We ran r2SCAN molecular dynamics on the recoil ejection of AlBr from the surface of initially bare Al(111), then modified (added Br: 3.6 per nm²) (kick along the outward normal to the group AlBr as a whole with ligands that it shared with its neighbours, which has 9 Al-Al and 1 Br-Al bonds to the surface and whose Al lies 2.66 Å below the highest atom, 0.83 nm² cell at 0 K, one trajectory after a recoil of 3.212 eV) and found that its magnetic moment summed over the atomic spheres of the AlBr at 23.01 fs is 0.00 μ_B, its magnetic moment summed over the atomic spheres of the AlBr at 44.76 fs is 0.00 μ_B, its magnetic moment summed over the atomic spheres of the AlBr at 70.07 fs is 0.00 μ_B, its magnetic moment summed over the atomic spheres of the AlBr at 97.34 fs is 0.00 μ_B, its magnetic moment summed over the atomic spheres of the AlBr at 132.4 fs is 0.00 μ_B and its magnetic moment summed over the atomic spheres of the AlBr at 183.05 fs is 0.00 μ_B.